r2SCAN+rVV10 run on Pca2₁ ZrO₂ with 6.25% Ge on the cation sites, (111) film, -2% biaxial strain, Zr₃₀Ge₂O₆₄ SQS cell, homogeneous polarization switching with polar and spacer layers interchanged (remark: not checked against measurements) finished: energy of the reversed state relative to the start, with the dopants left in place = 0.0 meV per formula unit, spontaneous polarization (half the charge switched along c) = 45.8 μC/cm², spontaneous polarization (normal to the film) = 27.5 μC/cm²
DFT-LDA run on Hf₀.₅Zr₀.₅O₂ (polar orthorhombic Pca2₁) doped with Y on 6.25% of the cation sublattice and charge-balanced by vacancies on 1.56% of O sites, uniform switching through the tetragonal structure, (001) film, ε_biax = +3%, one quasirandom Hf₁₅Zr₁₅Y₂O₆₃ cell (remark: not checked against measurements; the tetragonal structure is no minimum here, so the path may pass by others) finished: energy of the reversed state relative to the start, with the dopants left in place = 12.7 meV per formula unit, spontaneous polarization (half the charge switched along c) = 42.5 μC/cm²
GGA-PBEsol run on polar orthorhombic (Pca21) HfO2 with La on 6.25% of the cation sites, Ce on 3.12% of the cation sites and compensating vacancies on 1.56% of the O sites, stress-free, one quasi-random Hf29La2CeO63 cell, uniform polarization reversal with the polar and spacer layers swapping roles (remark: not checked against measurements) finished: energy of the reversed state relative to the start, with the dopants left in place = 17.6 meV per formula unit, spontaneous polarization (half the charge switched along c) = 45.6 μC/cm²
GGA-PBEsol run on Pca2_1 HfO₂:Sn with 6.25% Sn on the cation sublattice and 3.12% uncompensated O vacancies on the O sublattice, fully relaxed at zero stress, one Hf₃₀Sn₂O₆₂ special quasirandom structure, uniform switching path that exchanges the polar and spacer layers (remark: not checked against measurements) finished: energy of the reversed state relative to the start, with the dopants left in place = 42.1 meV per formula unit, spontaneous polarization (half the charge switched along c) = 49.3 μC/cm²
DFT-LDA run on Hf₀.₅Zr₀.₅O₂ (polar orthorhombic Pca2₁) doped with Sc on 6.25% of the cation sublattice and charge-balanced by vacancies on 1.56% of O sites, (001) film, +3% biaxial strain, Hf₁₅Zr₁₅Sc₂O₆₃ SQS cell, homogeneous polarization switching with polar and spacer layers interchanged (remark: not checked against measurements) finished: energy of the reversed state relative to the start, with the dopants left in place = 4.9 meV per formula unit, spontaneous polarization (half the charge switched along c) = 43.2 μC/cm²
r2SCAN+rVV10 run on Pca21-phase Hf₀.₅Zr₀.₅O₂ with scandium on 6.25% of its cation sites, 1.56% of its O sites vacant to compensate and a further 3.12% vacant without compensation, fully relaxed at zero stress, one Hf₁₅Zr₁₅Sc₂O₆₁ special quasirandom structure, uniform switching path that exchanges the polar and spacer layers (remark: not checked against measurements) finished: energy of the reversed state relative to the start, with the dopants left in place = 22.6 meV per formula unit, spontaneous polarization (half the charge switched along c) = 52.8 μC/cm²
r2SCAN+rVV10 run on Pca2₁ ZrO₂ with 6.25% Ti on the cation sites, (001) film, +2% biaxial strain, Zr₃₀Ti₂O₆₄ SQS cell, homogeneous polarization switching with polar and spacer layers interchanged (remark: not checked against measurements) finished: energy of the reversed state relative to the start, with the dopants left in place = 0.0 meV per formula unit, spontaneous polarization (half the charge switched along c) = 41.3 μC/cm²
GGA-PBEsol run on HfO₂ (polar orthorhombic Pca2₁) doped with Dy on 6.25% of the cation sublattice and charge-balanced by vacancies on 1.56% of O sites, fully relaxed at zero stress, one Hf₃₀Dy₂O₆₃ special quasirandom structure, uniform switching path that exchanges the polar and spacer layers (remark: not checked against measurements) finished: energy of the reversed state relative to the start, with the dopants left in place = 16.9 meV per formula unit, spontaneous polarization (half the charge switched along c) = 49.2 μC/cm²
r2SCAN+rVV10 run on polar orthorhombic (Pca21) HfO₂ with 50% Zr on the cation sites, the dopants filling adjacent cation planes in turn, normal to the a axis, uniform P → −P switching, polar ↔ spacer layer conversion, unstressed Hf₁₆Zr₁₆O₆₄ cell (remark: not checked against measurements) finished: energy of the reversed state relative to the start, with the dopants left in place = 0.0 meV per formula unit, spontaneous polarization (half the charge switched along c) = 53.9 μC/cm²
DFT-LDA run on ZrO₂ (polar orthorhombic Pca2₁) doped with Sc on 6.25% of the cation sublattice and charge-balanced by vacancies on 1.56% of O sites, uniform switching through the tetragonal structure, (111) film, ε_biax = -2%, one quasirandom Zr₃₀Sc₂O₆₃ cell (remark: not checked against measurements) finished: energy of the reversed state relative to the start, with the dopants left in place = 0.2 meV per formula unit, spontaneous polarization (half the charge switched along c) = 54.4 μC/cm²
DFT-LDA run on polar orthorhombic (Pca21) Hf₀.₅Zr₀.₅O₂ with Gd on 6.25% of the cation sites and Ta on 6.25% of the cation sites, stress-free, one Hf₁₄Zr₁₄Gd₂Ta₂O₆₄ SQS, homogeneous ferroelectric reversal along the tetragonal-mediated path (remark: not checked against measurements) finished: energy of the reversed state relative to the start, with the dopants left in place = -4.6 meV per formula unit, spontaneous polarization (half the charge switched along c) = 55.8 μC/cm²
r2SCAN+rVV10 run on Hf₀.₅Zr₀.₅O₂ (polar orthorhombic Pca2₁) doped with Be on 3.12% of the cation sublattice and charge-balanced by vacancies on 1.56% of O sites, fully relaxed at zero stress, one Zr₁₆Hf₁₅BeO₆₃ special quasirandom structure, uniform switching path that exchanges the polar and spacer layers (remark: not checked against measurements) finished: energy of the reversed state relative to the start, with the dopants left in place = 4.1 meV per formula unit, spontaneous polarization (half the charge switched along c) = 47.5 μC/cm²
DFT-LDA run on Hf₀.₂₅Zr₀.₇₅O₂, polar orthorhombic Pca21 structure, O sublattice 6.25% vacant with no charge compensation, stress-free, one Zr₂₄Hf₈O₆₀ SQS, homogeneous ferroelectric reversal along the tetragonal-mediated path (remark: not checked against measurements; an electronic state is unsure) finished: energy of the reversed state relative to the start, with the dopants left in place = 10.6 meV per formula unit
r²SCAN run on polar orthorhombic (Pca21) ZrO2 with Lu on 12.5% of the cation sites and Ta on 12.5% of the cation sites, stress-free, one quasi-random Zr24Lu4Ta4O64 cell, uniform polarization reversal with the polar and spacer layers swapping roles (remark: not checked against measurements) finished: energy of the reversed state relative to the start, with the dopants left in place = -4.6 meV per formula unit, spontaneous polarization (half the charge switched along c) = 51.0 μC/cm²
r2SCAN+rVV10 run on HfO₂:(La,F) in the polar Pca2₁ phase, 12.5% cation-site La and 6.25% anion-site F, fully relaxed at zero stress, one Hf₂₈La₄O₆₀F₄ special quasirandom structure, uniform switching path that exchanges the polar and spacer layers (remark: not checked against measurements) finished: energy of the reversed state relative to the start, with the dopants left in place = 70.8 meV per formula unit, spontaneous polarization (half the charge switched along c) = 44.5 μC/cm²
r2SCAN+rVV10 run on ZrO₂ (polar orthorhombic Pca2₁) doped with Sr on 3.12% of the cation sublattice and charge-balanced by vacancies on 1.56% of O sites, (001) film, +1% biaxial strain, Zr₃₁SrO₆₃ SQS cell, homogeneous polarization switching with polar and spacer layers interchanged (remark: not checked against measurements) finished: energy of the reversed state relative to the start, with the dopants left in place = 17.7 meV per formula unit, spontaneous polarization (half the charge switched along c) = 45.4 μC/cm²